Simulation summary

| Crystal | Symmetry | Theory | Fermi-level DOS including spin-orbit effects [per eV per atom] | Spin-orbit-corrected cohesive energy E_coh [eV per atom] |
|---|---|---|---|---|
| Fe₃Rh₂Ir₃ | Pmmm | DFT (r2SCAN) | 0.85 | 5.55 |